Calculated properties

Calculations on the reaction W(CH3)* → W* + CH3* on Si-terminated tetragonal WSi2(112) precovered with 14.5 Si per nm² (surface cell area 1.24 nm²) with RPBE//rev-vdW-DF2 (remark: the search may have missed a lower arrangement of the layer) yield a TS energy shift, covered minus clean surface, gas-referenced of 0.69 eV.

With r2SCAN+rVV10, we obtain for the band of the O-H stretch of weakly hydrogen-bonded OH bonded to Si (the higher in wavenumber of 2 such; one mode per cell) at the reacting site after the step Mg-O-H* + HfCl4 → Mg-O-HfCl3* + HCl (earlier: MgCp2 binds at O-H and loses Cp as CpH, then H2O replaces the grafted group's Cp with OH, releasing CpH) on (101)-oriented alpha-cristobalite SiO₂ with 4.9 Q3 Si-OH surface sites per nm² (cell area 1.6 nm²) (remark: the product may have lower forms) an average length of the bonds undergoing the stretching vibration of 0.963 Å, a Cartesian IFC between the bonded atoms in the bond direction of 49.5 eV/Å² and a H···O hydrogen-bond length of 2.46 Å.

Calculations on Al(CH₃O)I₂* → AlI₂* + CH₃O* on aluminum-terminated D0₂₃-phase ZrAl₃(110) with harmonic transition-state theory on r2SCAN+rVV10//rev-vdW-DF2 (remark: the same calculation in rev-vdW-DF2 missed its lab check on barriers) yield a log10(kf/s⁻¹) at 200 °C of 4.2, a log10(kf/s⁻¹) at 300 °C of 5.8, a log10(kf/s⁻¹) at 400 °C of 6.8, a log10 of the reverse rate constant in s⁻¹ at 300 °C, per site at unit coverages of 7.9 and a log10 of the reactive uptake coefficient per gas-surface collision at T = 300 °C of 0.0.

With PBEsol on HSE06 geometries, we obtain for the Ga_Si–Crᵢ complex in Si (charge 0, spin 5/2, about C3v symmetry, nucleus: Ga with 4 Si at 2.33 to 2.47 Å and 1 Cr at 2.51 Å, part of the defect, 2.51 Å from the atom with the most spin) (remark: the isotropic part lacks core polarization) a ⁶⁹Ga isotropic hyperfine coupling of -8.64 MHz and a Ga-69 dipolar hyperfine constant A_dip (A∥ = A_iso + 2A_dip) of -2.34 MHz.

Calculations on the surface reaction Ni(CO)* ⟶ Ni* + CO* over mixed Al–Ni-terminated NiAl (110) bearing 4.3 Al(CH₃) per nm² of precoverage (surface cell area 0.94 nm²) with harmonic transition-state theory on RPBE//rev-vdW-DF2 (remark: the barrier may be too high, as the path starts above the reactants' lowest state) yield a log10(kf/s⁻¹) at 200 °C of -7.0, a log10(kf/s⁻¹) at 300 °C of -3.5, a log10(kf/s⁻¹) at 400 °C of -1.1 and a log10 of the reverse rate constant in s⁻¹ at 300 °C, per site at unit coverages of 1.5.

Calculations on H2 adsorbed on Rh(111) precovered with 4.0 CHC per nm² (1.01 nm² cell) with RPBE//rev-vdW-DF2 (remark: the same calculation in rev-vdW-DF2 missed its lab check on clean surfaces; the surface itself rearranges; an adsorbed state may be short-lived; it may split as it lands) yield a coverage-induced change in adsorption energy from the clean surface (positive if weaker) of 0.20 eV.

Calculations on fluorine substituting for oxygen in amorphous indium gallium zinc oxide (In:Ga:Zn = 1:3:6) (Fermi level at the conduction band edge, reference states ½F₂ and ½O₂, oxygen site with original nearest neighbors Ga (1.93 Å) and Zn (1.96, 1.99, 2.05 Å)) with DFT-r2SCAN (remark: a learned potential made the glass; not checked against measurements; one site in one model; includes a lasting rearrangement of the glass) yield an energy of formation for charge state +1 of -1.28 eV.

With PBEsol on r2SCAN geometries, we obtain for strontium interstitial in amorphous Si₂N₂O (charge q = 0, average of all cells) (remark: not checked against measurements; a learned potential made the glass; the guest binds to a flaw of the glass in some cells; a lower path may be missing; the glass settles at the lowest site, which raises the barrier) an Em for migration 10 Å away from the lowest-energy site of 4.12 eV.

Calculations on Ge on Al's site next to S on N's site in wurtzite AlN (P63mc) (charge -2, atom: Ge with 2 N at 2.01 to 2.46 Å, 1 S at 2.32 Å and 3 Al at 2.44 to 2.62 Å, part of the defect) with DFT-r2SCAN yield a ground-state Bader charge of Ge of -0.16 e.

Calculations on gaseous YCl2Br (name: bromodichloroyttrium) with G0W0@ωB97X-D3(BJ)//ωB97X-D3(BJ) (remark: not checked against measurements) yield a BE of occupied level 7 (levels counted from the highest, degeneracies grouped) of 23.3 eV, a BE of occupied level 8 (levels counted from the highest, degeneracies grouped) of 24.2 eV and a BE of occupied level 9 (levels counted from the highest, degeneracies grouped) of 34.3 eV.

With optB86b-vdW on r2SCAN geometries, we obtain for Ca migration by the vacancy mechanism in Ru2Al3 (I4/mmm) (on Al's site, paired with a vacancy of Al, rich limits set by the pure elements or spontaneous vacancies, ignoring other compounds) (remark: the same calculation in r2SCAN missed its lab check; an upper bound; diffusion in real samples may be far faster) an Ea for diffusion, equilibrium cv, Ru-rich of 2.85 eV and an Ea for diffusion, equilibrium cv, Al-rich of 3.96 eV.

Calculations on the band of the symmetric N-H stretch of NH2 bonded to Si (one mode per cell) at the reacting site after the step N-H* + HfBr4 → N-HfBr3* + HBr on β-Si3N4(0001) with 6.0 NH2 and 6.0 NH per nm² (1.5 nm² cell) with rev-vdW-DF2 (remark: such values missed their lab check in r2SCAN+rVV10; the product may have lower forms) yield a vibrational frequency in the harmonic approximation of 3394 cm⁻¹.

Calculations on the band of the rock of CH3 bonded to Si (the highest in wavenumber of 3 such; 3 modes per cell) at the reacting site after the step O-H* + SiMe3(NMe2) → O-SiMe3* + HNMe2 on a-HfO₂ with 6.7 surface OH sites per nm² (cell area 1.2 nm²) with r2SCAN+rVV10 (remark: not checked against measurements; one small patch, and a learned potential made the glass; the product may have lower forms) yield an absolute IR intensity A per cell (E-field perpendicular to the surface) of 38 km/mol.

With PBEsol on HSE06 geometries, we obtain for the Li_Ga–S_N complex in GaN (charge +1, spin 1, about Cs symmetry, nucleus: Ga with 4 N at 1.94 to 1.95 Å, 3.53 Å from the atom with the most spin, mean of 2 alike) (remark: the sign means little, as η is near 1) a ⁶⁹Ga nuclear quadrupole coupling eQV_zz/h of 1.86 MHz.

With PBE0-D3(BJ)/SMD//B3LYP-D4, we obtain for the splitting of the germanium–hydrogen bond of Ge(SiH₃)₃–H (a cluster mimicking SiGe) by the NH₂O⁻ anion in water (explicit solvation by 3 further H2O, 1 mol dm⁻³ etchant, by an associative mechanism) (remark: this method missed its lab check; the change with temperature is unreliable; ωB97M-V's barriers for Ge and SiGe are far above those from measured etch rates) a decadic logarithm of the Eyring–Polanyi rate per bond in s⁻¹ at 80 °C with etchant at 1 mol dm⁻³ of -7.3.

Calculations on bismuth interstitial in amorphous Ti₃₇Al₂₇C₃₆ (largest interstitial voids as initial sites, relaxed, arithmetic mean over sites) with DFT-r2SCAN (remark: not checked against measurements; a learned potential made the glass; an estimate, as the glass settled further at some sites) yield an E_sol (ref. bulk Bi) of 2.06 eV.

With DFT-r2SCAN, we obtain for F-43m GaP containing 3.9×10²⁰ cm⁻³ of Si_Ga defects (1.56% of Ga sites) (neutral dopants in a periodic supercell, undoped r2SCAN lattice parameters, without SOC) (remark: not checked against measurements; the sampled k-points may miss some valleys) a Fermi level position with respect to the conduction band edge (EF − Ec) of 0.131 eV.

Calculations on an O atom (bonded to 2 In and 1 Ga; 3.22 Å from the defect) at an O vacancy with one H 2.6 Å away (charge -1; as H on metal; the missing O was bonded to 1 In and 2 Ga; the metals nearest to the vacant site are Ga at 1.4 Å, In at 1.9 Å, Ga at 2.1 Å, Zn at 3.1 Å and Ga at 3.4 Å) in amorphous oxide with a metal composition of In:Ga:Zn = 1:4:1 with DFT-r2SCAN (remark: such values missed their lab check; a learned potential made the glass; metals trap two of the electrons, and in HSE06 such forms are almost never as stable as charge +1) yield a ¹⁷O quadrupolar coupling constant C_Q of 4.99 MHz and a quadrupolar asymmetry parameter ηQ of 0.46.

Calculations on an O atom (bonded to 2 In and 2 Ga; 3.71 Å from the defect) at an O vacancy holding one H (charge +1; as H on metal; the missing O was bonded to 3 In and 1 Ga; nearest metals Ga at 1.9 Å, In at 2.3 Å, In at 2.6 Å, In at 2.7 Å and Ga at 3.6 Å) in indium gallium oxide (amorphous, 1 In per 1 Ga) with HSE06 on r2SCAN geometries (remark: such values missed their lab check; a learned potential made the glass) yield a ¹⁷O quadrupolar coupling constant C_Q of 2.15 MHz.

With HISS, we obtain for the oxygen-vacancy–nitrogen complex near the interface of a-Al₂O₃-capped β-Ga₂O₃(2̄01) (at a depth of 1.1 Å in amorphous Al₂O₃ from interface 1) (remark: one site in one model; not checked against measurements) a nitrogen binding energy (positive when bound, relative to the free atom) for a charge-conserving reaction at q = +1 of 5.01 eV, a nitrogen binding energy (positive when bound, relative to the free atom) for a charge-conserving reaction at q = 0 of 6.71 eV and a binding energy (positive if bound) relative to a free N atom (Fermi level at the CBM of β-Ga2O3) of 8.22 eV.

Calculations on thermal ALD of Ru on Ru(10-15) from Ru(acac)3, then O3 (doses: 10 Pa for 2 s then 100 Pa for 10 s, with 5 s purges, acac: acetylacetonate) with a mean-field microkinetic model on rev-vdW-DF2 (worse than guessing on published processes) (remark: this model missed its lab check; every site acts as a step edge in the model; the precursor already loosens a ligand as it lands; the model has no sink for the precursor's carbon, so any that stays limits growth; saturation is unsure, as dense layers rebuild the surface; self-limited growth, with solid RuO2 favoured) yield a net Ru GPC at 100 °C of 0.54 atoms/nm².

With r2SCAN+rVV10, we obtain for the band of the symmetric Al-O stretch of OH bonded to two Al (one mode per cell) on amorphous Al2O3 with 7.2 OH per nm² (1.1 nm² cell) (remark: not checked against measurements; one small patch, and a learned potential made the glass; less sure, as it couples to atoms that were held) an absolute IR intensity A per cell (E-field perpendicular to the surface) of 11 km/mol.

Calculations on a free-standing (101) slab of polar orthorhombic (Pca21) ZrO₂ with 8 cation layers (P along [001], double-sided H₂O adsorption (1 per face) with 1 H⁺ removed at P+ and re-adsorbed at P−, all per 37 Å² cell) with r2SCAN+rVV10 (remark: not checked against measurements; the bare film is only metastable; sensitive to the arrangement of H) yield an ionization potential change ΔI compared with the bare slab (bulk valence band top to vacuum level, both faces averaged) of -0.34 eV.

Calculations on substitutional vanadium on the In site in ordered In₀.₇₅Al₀.₂₅As (P4̄3m) (alloy with an ordered atomic arrangement) with r2SCAN+rVV10 with HSE06 band edges (remark: a charge may not be stable; this method missed its lab check) yield a maximum stable charge state, q_max of 1 e and a lowest stable charge state of 0.00 e.

With HISS, we obtain for an interface-adjacent H interstitial in the Si₃N₄/GaN(11̄00) heterostructure (3.4 Å from interface 2 in a-Si₃N₄, bonded to 1 N for q = +1 and to 1 Si for q = -1) (remark: one site in one model; not converged with the cell's size; the same calculation in HSE06 missed its lab check) a defect transition level (+1/-1) above EV of GaN of 4.04 eV.

Calculations on the aqueous reaction SiH3(NH2) + H2O2 → SiH2(OH)(NH2) + H2O (undissociated molecules at 1 mol/L in pure water, no explicit solvent) with r2SCAN-D4/SMD//B3LYP-D4 (remark: checked against only a few measurements) yield a ΔrG(25 °C) of -435.6 kJ/mol.

With r2SCAN+rVV10, we obtain for perovskite SrHfO3 with 1 La for Sr and 1 Li for Sr in 8 formula units (lowest arrangement found, stress-free, space group Pm) (remark: not checked against measurements) an effective coordination number (ECN) of lanthanum of 7.5, a max. La displacement from ideal site of 0.24 Å, an average Li bond length of 2.142 Å, a shortest Li–X bond (X = any bonded atom) of 2.074 Å, an effective coordination number (ECN) of lithium of 3.4 and a max. Li displacement from ideal site of 0.80 Å.

With r2SCAN+rVV10//rev-vdW-DF2, we obtain for the reaction IrCp(CO)* → Ir(CO)* + (Cp)* on Ir(100) (remark: the same calculation in rev-vdW-DF2 missed its lab check; an adsorbate's ring lies on the surface, and has nearly left its metal) an Ea from the adsorbed reactant of 0.98 eV.

Calculations on one Ta adatom at the A step of Cu(111), the step with a square microfacet with RPBE (remark: the same calculation in r2SCAN+rVV10 missed its lab check on metal adatoms; the adatom is metastable, as it's lower once it enters or rearranges the surface; functionals disagree on its spin) yield an E_ads at the step foot (vs. free atom, negative = bound) of -4.553 eV.

With HSE06 on r2SCAN geometries, we obtain for an O atom (bonded to 4 In; 2.96 Å from the defect) at an O vacancy holding two H (charge +2; as one H on metal and a hydroxyl; the missing O was bonded to 1 In and 2 Ga; nearest metals Ga at 2.0 Å, Ga at 2.1 Å, In at 2.4 Å, In at 3.0 Å and Ga at 3.7 Å) in indium gallium oxide (amorphous, 2 In per 1 Ga) (remark: such values missed their lab check; a learned potential made the glass) a ¹⁷O quadrupolar coupling constant C_Q of 2.16 MHz.

With r2SCAN+rVV10, we obtain for the reaction Zn-O + NH3 → Zn-NH2 + H-O of one molecule with one Zn-O bond in InGaZnO₄ in the amorphous state (one typical scissile bond of 2.01 Å, first coordination shell of the attacked Zn: 4 O, of the leaving O: 2 Zn, 2 In at 107°, 118° and 127° from the bond) (remark: a learned potential made the glass) a computed zone-centre energy gap of the cell prior to the molecule's arrival of 1.49 eV and a computed HOMO–LUMO gap of the reactant-complex cell at Γ of 1.39 eV.

Calculations on the band of the bend of OH bonded to three La (the highest in wavenumber of 3 such; one mode per cell) at the reacting site before the step O-HfCl3* + H2O → O-HfCl2(OH)* + HCl (earlier: HfCl4 binds at O-H and loses Cl as HCl) on hydroxylated h-La₂O₃(0001) slab carrying 10.0 OH groups per nm² (cell area 1.2 nm²) with rev-vdW-DF2 (remark: such values missed their lab check in r2SCAN+rVV10; one of several forms of this termination) yield a vibrational frequency in the harmonic approximation of 679 cm⁻¹.